Calculated properties

Calculations on filled skutterudite Co₄SnSb₁₂ with r2SCAN meta-GGA yield a states at the Fermi level per eV per atom of its element (Co 3d) of 0.41, a states at the Fermi level per eV per atom of its element (Sn 5s) of 0.024, a states at the Fermi level per eV per atom of its element (Sn 5p) of 1.31, a states at the Fermi level per eV per atom of its element (Sb 5s) of 0.047 and a states at the Fermi level per eV per atom of its element (Sb 5p) of 0.20.